Simulation summary

## HCl adsorption complex on clean Ir(111), not dissociated, surface concentration 0.98E14 cm-2
rev-vdW-DF2 results
remark: at best metastable, as a reacted form is lower in r2SCAN+rVV10
shortest Cl(adsorbate)-Ir(surface) bond length: 2.70 angstrom